CuBeGaSe3 (Cm) by r2SCAN meta-GGA -> effective mass of the hole polaron 0.95 mₑ